Relaxed structures from a DFT study of Sb on As's site at the Ga core of the Lomer edge dislocation in GaAs (F-43m)

They can include metastable forms and reference structures, such as a clean host or a free molecule. Learned potentials proposed many of the starting structures, and made any amorphous part.

The defect in the dipole's cell (As279Ga280Sb, charge +2), relaxed in r2SCAN:
560
Lattice="19.9079 -20.1493 -2.0116 19.9108 20.1493 1.9971 0 0 16.0337" pbc="T T T"
Ga 19.956 -18.003 -0.006
As 22.056 -16.563 -0.009
As 18.079 -16.513 -0.007
Ga 20.448 -12.251 -0.008
Ga 24.438 -12.275 -0.009
Ga 16.553 -12.151 -0.006
Ga 12.636 -11.989 -0.005
As 26.513 -10.872 -0.009
As 18.536 -10.758 -0.007
As 22.457 -10.81 -0.01
As 10.617 -10.686 -0.004
As 14.644 -10.689 -0.006
Ga 8.608 -6.722 -0.003
Ga 12.624 -6.72 -0.005
Ga 16.515 -6.578 -0.006
Ga 20.379 -6.482 -0.008
Ga 24.383 -6.466 -0.01
Ga 28.47 -6.369 -0.011
Ga 32.581 -6.369 -0.011
As 10.616 -5.434 -0.004
As 6.716 -5.251 -0.003
As 14.507 -5.239 -0.005
As 18.361 -5.043 -0.007
As 22.321 -5.027 -0.008
As 26.357 -4.97 -0.01
As 34.693 -4.971 -0.012
As 30.526 -4.848 -0.011
Ga 8.876 -1.621 -0.003
Ga 12.435 -1.478 -0.005
Ga 5.436 -0.901 -0.002
Ga 15.753 -0.841 -0.006
Ga 1.517 -0.749 0
Ga 19.709 -0.749 -0.007
Ga 23.732 -0.7 -0.009
Ga 37.317 -0.7 -0.013
Ga 27.821 -0.62 -0.01
Ga 33.231 -0.62 -0.012
As 19.556 -19.403 1.997
Ga 18.296 -15.099 1.997
Ga 22.263 -15.137 1.998
As 20.332 -13.673 1.996
As 24.341 -13.717 2.003
As 16.48 -13.524 1.999
Ga 10.617 -9.351 2.001
Ga 14.639 -9.352 2.001
Ga 18.54 -9.367 1.997
Ga 22.461 -9.365 1.995
Ga 26.504 -9.381 1.995
Ga 30.526 -9.384 1.995
As 8.602 -8.04 2.008
As 12.631 -8.04 2.006
As 16.582 -7.941 1.999
As 20.474 -7.901 1.997
As 24.465 -7.923 1.995
As 28.512 -7.864 1.994
Ga 10.623 -4.14 1.999
Ga 6.779 -3.926 2.021
Ga 14.432 -3.899 2.01
Ga 18.178 -3.639 2
Ga 22.137 -3.599 1.996
Ga 26.224 -3.517 1.994
Ga 34.828 -3.518 1.992
Ga 30.526 -3.356 1.993
As 5.094 -2.242 2.027
As 16.119 -2.218 2.01
As 20.051 -2.148 1.999
As 24.059 -2.116 1.996
As 36.99 -2.117 1.991
As 28.224 -2.021 1.994
As 32.828 -2.021 1.992
Ga 4.069 2.103 2.013
Ga 17.174 2.107 2.007
Ga 21.19 2.145 1.998
Ga 25.129 2.203 1.996
Ga 35.927 2.204 1.99
Ga 28.794 2.679 1.994
Ga 32.262 2.681 1.993
As 10.642 3.186 2.034
As 6.255 3.505 2.025
As 14.984 3.482 2.001
As 19.094 3.587 1.998
As 23.067 3.635 1.997
As 26.77 3.929 1.994
As 34.286 3.931 1.992
As 30.528 4.276 1.993
Ga 8.605 7.745 2.007
Ga 12.634 7.745 2.004
Ga 16.705 7.87 1.999
Ga 20.696 7.894 1.997
Ga 24.592 7.998 1.995
Ga 28.509 8.16 1.994
As 10.619 9.262 2.002
As 14.632 9.277 2
As 18.685 9.334 1.998
As 22.606 9.387 1.996
As 26.501 9.46 1.995
Ga 24.62 13.561 1.995
Ga 16.76 13.681 1.999
Ga 20.759 13.66 1.997
As 18.82 15.12 1.998
As 22.775 15.098 1.996
As 8.799 -2.628 2.128
As 12.417 -2.577 2.092
Ga 13.031 1.95 2.054
Ga 8.262 2.042 2.162
Ga 19.954 -18.003 4.002
As 22.047 -16.561 4.001
As 18.077 -16.514 4.001
Ga 24.432 -12.266 4.005
Ga 16.553 -12.15 4.003
Ga 20.445 -12.25 4.001
Ga 12.635 -11.988 4.004
As 26.511 -10.868 4.001
As 18.535 -10.757 4.003
As 22.452 -10.804 4.002
As 10.617 -10.684 4.007
As 14.643 -10.689 4.006
Ga 8.627 -6.702 4.012
Ga 12.614 -6.709 4.014
Ga 16.513 -6.577 4.004
Ga 20.377 -6.48 4.001
Ga 24.382 -6.464 3.999
Ga 28.47 -6.367 3.998
Ga 32.582 -6.368 3.997
As 10.625 -5.403 4.032
As 6.715 -5.259 4.03
As 14.508 -5.242 4.019
As 18.36 -5.042 4.006
As 22.32 -5.026 4.001
As 26.357 -4.969 3.998
As 34.694 -4.97 3.997
As 30.526 -4.847 3.997
Ga 5.532 -0.821 4.02
Ga 15.695 -0.819 4.016
Ga 1.533 -0.746 4.009
Ga 19.699 -0.743 4.003
Ga 23.731 -0.699 4
Ga 37.322 -0.699 3.995
Ga 27.82 -0.62 3.998
Ga 33.233 -0.62 3.996
As 13.495 0.543 4.02
As 7.74 0.551 4.047
As 3.673 0.702 4.011
As 17.558 0.701 4.004
As 21.587 0.746 4.001
As 25.623 0.817 4
As 35.431 0.818 3.994
As 29.285 1.343 3.998
As 31.771 1.345 3.997
Ga 10.633 4.7 4.04
Ga 6.398 4.949 4.024
Ga 14.828 4.928 4.011
Ga 18.882 5.01 4.003
Ga 22.849 5.049 4.001
Ga 26.679 5.3 3.999
Ga 34.376 5.301 3.997
Ga 30.528 5.573 3.998
As 8.582 6.242 4.014
As 12.663 6.248 4.015
As 16.795 6.417 4.004
As 20.812 6.474 4.002
As 24.664 6.624 4
As 28.517 6.831 3.999
As 32.538 6.832 3.997
Ga 14.641 10.767 4.005
Ga 18.68 10.778 4.003
Ga 22.601 10.776 4
Ga 26.505 10.797 4.002
As 16.678 12.224 4.003
As 20.665 12.241 4.002
As 24.557 12.202 4.002
As 12.632 12.285 4.005
Ga 19.003 16.548 4.003
Ga 22.951 16.494 4.011
As 21.087 17.997 4.003
Ga 9.4 -1.187 4.058
Ga 11.828 -1.188 4.059
As 19.556 -19.403 6.005
Ga 18.297 -15.1 6.005
Ga 22.263 -15.135 6.005
As 20.331 -13.672 6.005
As 24.348 -13.726 6.003
As 16.481 -13.525 6.007
Ga 18.537 -9.365 6.007
Ga 22.457 -9.359 6.004
Ga 26.502 -9.377 6.003
Ga 30.527 -9.381 6.002
Ga 10.617 -9.347 6.012
Ga 14.637 -9.349 6.011
As 8.605 -8.034 6.016
As 12.631 -8.037 6.018
As 16.581 -7.939 6.01
As 20.471 -7.898 6.006
As 24.464 -7.921 6.003
As 28.512 -7.861 6.002
Ga 10.617 -4.035 6.016
Ga 6.833 -3.867 6.014
Ga 14.398 -3.862 6.013
Ga 18.171 -3.628 6.008
Ga 22.136 -3.596 6.005
Ga 26.223 -3.516 6.003
Ga 34.83 -3.517 6.001
Ga 30.527 -3.355 6.002
As 8.789 -2.523 6.015
As 12.441 -2.52 6.016
As 5.113 -2.218 6.016
As 16.117 -2.214 6.012
As 20.052 -2.147 6.006
As 24.06 -2.116 6.004
As 36.993 -2.116 5.999
As 28.224 -2.02 6.003
As 32.829 -2.02 6.001
Ga 8.189 1.934 6.04
Ga 13.041 1.937 6.023
Ga 4.059 2.109 6.016
Ga 17.178 2.106 6.01
Ga 21.191 2.145 6.005
Ga 25.129 2.203 6.004
Ga 35.926 2.204 5.999
Ga 28.794 2.679 6.002
Ga 32.262 2.68 6.001
As 10.619 3.132 6.015
As 6.245 3.483 6.014
As 14.99 3.477 6.01
As 19.096 3.586 6.006
As 23.068 3.634 6.005
As 26.771 3.928 6.002
As 34.285 3.93 6
As 30.527 4.275 6.001
Ga 8.603 7.747 6.016
Ga 12.638 7.75 6.016
Ga 16.707 7.872 6.008
Ga 20.698 7.895 6.006
Ga 24.592 7.997 6.005
Ga 28.51 8.161 6.003
As 10.619 9.263 6.012
As 14.635 9.281 6.011
As 18.687 9.335 6.007
As 22.607 9.388 6.006
As 26.501 9.459 6.006
Ga 24.622 13.559 6.011
Ga 16.761 13.683 6.007
Ga 20.759 13.66 6.009
As 18.821 15.121 6.007
As 22.774 15.094 6.015
Ga 19.954 -18.003 8.009
As 22.047 -16.561 8.008
As 18.077 -16.514 8.01
Ga 24.433 -12.266 8.002
Ga 16.554 -12.153 8.011
Ga 20.446 -12.25 8.009
Ga 12.636 -11.989 8.012
As 26.511 -10.868 8.004
As 18.535 -10.757 8.011
As 22.453 -10.804 8.006
As 10.617 -10.688 8.013
As 14.646 -10.693 8.012
Ga 8.63 -6.685 8.014
Ga 12.603 -6.684 8.012
Ga 16.504 -6.567 8.011
Ga 20.374 -6.477 8.01
Ga 24.381 -6.463 8.008
Ga 28.47 -6.367 8.006
Ga 32.583 -6.367 8.005
As 10.616 -5.374 8.013
As 6.727 -5.232 8.014
As 14.504 -5.228 8.012
As 18.358 -5.04 8.011
As 22.319 -5.025 8.009
As 26.357 -4.969 8.007
As 34.695 -4.97 8.005
As 30.526 -4.846 8.006
Ga 9.396 -1.231 8.013
Ga 11.83 -1.227 8.013
Ga 5.545 -0.817 8.015
Ga 15.682 -0.813 8.011
Ga 1.538 -0.742 8.016
Ga 19.696 -0.742 8.01
Ga 23.73 -0.698 8.008
Ga 37.323 -0.698 8.003
Ga 27.82 -0.62 8.007
Ga 33.233 -0.619 8.005
As 7.748 0.532 8.014
As 13.479 0.536 8.011
As 3.676 0.7 8.016
As 17.555 0.699 8.01
As 21.586 0.746 8.009
As 25.623 0.817 8.009
As 35.431 0.818 8.003
As 29.285 1.343 8.006
As 31.771 1.345 8.005
Ga 10.62 4.667 8.013
Ga 6.406 4.93 8.014
Ga 14.827 4.926 8.011
Ga 18.881 5.009 8.01
Ga 22.848 5.048 8.009
Ga 26.679 5.299 8.007
Ga 34.377 5.3 8.005
Ga 30.528 5.572 8.006
As 8.583 6.234 8.014
As 12.654 6.235 8.012
As 16.794 6.416 8.011
As 20.812 6.472 8.009
As 24.664 6.623 8.008
As 28.517 6.829 8.006
As 32.539 6.83 8.005
Ga 14.644 10.772 8.012
Ga 18.681 10.779 8.012
Ga 22.602 10.777 8.011
Ga 26.51 10.801 8.01
As 16.68 12.227 8.012
As 20.666 12.241 8.013
As 24.558 12.2 8.016
As 12.633 12.287 8.013
Ga 22.97 16.516 8.011
Ga 19.007 16.551 8.011
As 21.091 18 8.01
As 19.556 -19.403 10.014
Ga 18.297 -15.1 10.014
Ga 22.263 -15.137 10.012
As 20.332 -13.673 10.014
As 24.341 -13.717 10.004
As 16.481 -13.525 10.016
Ga 18.538 -9.365 10.014
Ga 22.461 -9.365 10.013
Ga 26.504 -9.381 10.01
Ga 30.527 -9.383 10.008
Ga 10.617 -9.347 10.014
Ga 14.638 -9.349 10.012
As 8.605 -8.034 10.011
As 12.631 -8.037 10.006
As 16.582 -7.939 10.012
As 20.474 -7.901 10.013
As 24.465 -7.923 10.011
As 28.512 -7.864 10.01
Ga 10.617 -4.035 10.01
Ga 6.833 -3.866 10.013
Ga 14.398 -3.862 10.012
Ga 18.171 -3.628 10.012
Ga 22.136 -3.596 10.013
Ga 26.224 -3.516 10.011
Ga 34.829 -3.517 10.009
Ga 30.527 -3.355 10.01
As 8.789 -2.522 10.012
As 12.441 -2.52 10.009
As 5.113 -2.218 10.014
As 16.117 -2.214 10.01
As 20.052 -2.147 10.013
As 24.06 -2.115 10.013
As 36.992 -2.116 10.007
As 28.224 -2.02 10.011
As 32.829 -2.02 10.009
Ga 8.189 1.934 9.989
Ga 13.042 1.937 10
Ga 4.059 2.109 10.016
Ga 17.178 2.106 10.01
Ga 21.191 2.145 10.012
Ga 25.129 2.203 10.013
Ga 35.926 2.204 10.007
Ga 28.794 2.679 10.011
Ga 32.262 2.68 10.009
As 10.619 3.132 10.011
As 6.245 3.483 10.015
As 14.99 3.478 10.013
As 19.096 3.586 10.014
As 23.067 3.634 10.013
As 26.771 3.928 10.011
As 34.285 3.93 10.009
As 30.528 4.275 10.01
Ga 8.602 7.747 10.011
Ga 12.638 7.75 10.008
Ga 16.706 7.871 10.014
Ga 20.696 7.893 10.014
Ga 24.592 7.996 10.012
Ga 28.51 8.159 10.011
As 10.619 9.264 10.014
As 14.635 9.281 10.013
As 18.686 9.333 10.015
As 22.606 9.384 10.013
As 26.502 9.457 10.012
Ga 24.638 13.578 10.012
Ga 16.763 13.684 10.016
Ga 20.766 13.667 10.014
As 18.824 15.122 10.015
As 22.783 15.104 10.013
Ga 19.956 -18.004 12.017
As 22.056 -16.563 12.018
As 18.08 -16.513 12.018
Ga 20.447 -12.25 12.018
Ga 24.438 -12.275 12.016
Ga 16.554 -12.151 12.019
Ga 12.635 -11.988 12.02
As 26.513 -10.872 12.014
As 18.536 -10.757 12.018
As 22.457 -10.81 12.017
As 10.617 -10.684 12.019
As 14.644 -10.689 12.017
Ga 8.628 -6.702 12.015
Ga 12.614 -6.708 12.01
Ga 16.514 -6.577 12.017
Ga 20.378 -6.481 12.017
Ga 24.383 -6.465 12.016
Ga 28.47 -6.369 12.014
Ga 32.582 -6.369 12.013
As 10.625 -5.403 11.994
As 6.715 -5.258 11.998
As 14.509 -5.242 12.005
As 18.361 -5.043 12.014
As 22.321 -5.027 12.016
As 26.358 -4.97 12.015
As 34.693 -4.971 12.013
As 30.526 -4.848 12.014
Ga 9.4 -1.186 11.968
Ga 11.829 -1.189 11.966
Ga 5.532 -0.82 12.01
Ga 15.695 -0.819 12.006
Ga 1.533 -0.746 12.024
Ga 19.699 -0.743 12.016
Ga 23.731 -0.699 12.017
Ga 37.322 -0.699 12.012
Ga 27.821 -0.62 12.015
Ga 33.233 -0.619 12.013
As 13.495 0.542 12.003
As 7.74 0.552 11.983
As 3.673 0.702 12.021
As 17.558 0.701 12.015
As 21.587 0.746 12.017
As 25.623 0.817 12.017
As 35.431 0.818 12.011
As 29.285 1.343 12.015
As 31.771 1.345 12.014
Ga 10.632 4.701 11.984
Ga 6.398 4.949 12.006
Ga 14.828 4.927 12.012
Ga 18.881 5.01 12.017
Ga 22.848 5.048 12.017
Ga 26.679 5.299 12.016
Ga 34.377 5.3 12.013
Ga 30.528 5.572 12.015
As 8.582 6.243 12.013
As 12.663 6.248 12.01
As 16.794 6.417 12.019
As 20.812 6.472 12.019
As 24.664 6.623 12.016
As 28.517 6.829 12.016
As 32.539 6.83 12.014
Ga 14.641 10.767 12.019
Ga 18.68 10.778 12.018
Ga 22.602 10.777 12.014
Ga 26.51 10.801 12.013
As 16.678 12.224 12.02
As 20.665 12.241 12.015
As 24.558 12.2 12.009
As 12.632 12.285 12.02
Ga 22.97 16.516 12.016
Ga 19.007 16.551 12.019
As 21.091 18 12.017
As 8.799 -2.627 13.9
As 12.418 -2.578 13.933
Ga 8.264 2.044 13.867
As 19.547 -19.401 14.022
Ga 18.299 -15.099 14.022
Ga 22.268 -15.138 14.021
As 20.335 -13.674 14.021
As 24.356 -13.733 14.02
As 16.482 -13.524 14.023
Ga 10.617 -9.351 14.025
Ga 14.64 -9.352 14.022
Ga 18.54 -9.367 14.023
Ga 22.461 -9.365 14.02
Ga 26.504 -9.383 14.019
Ga 30.526 -9.385 14.018
As 8.602 -8.039 14.019
As 12.631 -8.04 14.018
As 16.582 -7.941 14.023
As 20.475 -7.901 14.021
As 24.466 -7.924 14.02
As 28.512 -7.865 14.019
Ga 10.623 -4.14 14.027
Ga 6.78 -3.926 14.007
Ga 14.433 -3.9 14.013
Ga 18.179 -3.639 14.019
Ga 22.138 -3.599 14.02
Ga 26.224 -3.517 14.019
Ga 34.828 -3.518 14.017
Ga 30.526 -3.356 14.018
As 5.094 -2.243 14.002
As 16.119 -2.218 14.011
As 20.052 -2.148 14.02
As 24.059 -2.116 14.021
As 36.99 -2.117 14.016
As 28.224 -2.021 14.019
As 32.828 -2.021 14.017
Ga 13.031 1.95 13.969
Ga 4.068 2.103 14.019
Ga 17.174 2.107 14.013
Ga 21.19 2.145 14.02
Ga 25.129 2.203 14.021
Ga 35.928 2.204 14.016
Ga 28.794 2.679 14.019
Ga 32.262 2.68 14.018
As 10.643 3.188 13.99
As 6.255 3.505 14.004
As 14.984 3.482 14.022
As 19.093 3.586 14.022
As 23.067 3.634 14.022
As 26.77 3.928 14.02
As 34.286 3.93 14.018
As 30.528 4.275 14.019
Ga 8.605 7.745 14.02
Ga 12.634 7.745 14.021
Ga 16.705 7.87 14.023
Ga 20.697 7.895 14.022
Ga 24.591 7.997 14.019
Ga 28.51 8.161 14.019
As 10.619 9.262 14.024
As 14.632 9.277 14.024
As 18.685 9.334 14.023
As 22.607 9.388 14.02
As 26.501 9.458 14.017
Ga 24.622 13.559 14.013
Ga 16.76 13.682 14.024
Ga 20.758 13.659 14.019
As 18.82 15.12 14.022
As 22.774 15.094 14.012
Sb 7.786 0.638 16.031
As 13.508 0.617 16.028
As 3.653 0.704 16.033
As 17.574 0.715 16.027
As 21.589 0.748 16.026
As 25.624 0.817 16.026
As 35.428 0.819 16.02
As 29.285 1.343 16.023
As 31.771 1.345 16.022
Ga 10.618 4.689 16.03
Ga 6.422 4.928 16.031
Ga 14.822 4.927 16.028
Ga 18.88 5.009 16.027
Ga 22.848 5.049 16.026
Ga 26.679 5.299 16.024
Ga 34.377 5.301 16.021
Ga 30.528 5.573 16.023
As 8.585 6.243 16.03
As 12.655 6.24 16.029
As 16.791 6.415 16.028
As 20.81 6.473 16.026
As 24.663 6.624 16.024
As 28.517 6.83 16.023
As 32.539 6.831 16.021
Ga 14.64 10.766 16.029
Ga 18.68 10.778 16.027
Ga 22.601 10.777 16.025
Ga 26.505 10.797 16.021
As 16.677 12.223 16.028
As 20.665 12.241 16.025
As 24.557 12.202 16.022
As 12.631 12.284 16.029
Ga 19.002 16.548 16.026
Ga 22.951 16.494 16.015
As 21.087 17.997 16.024
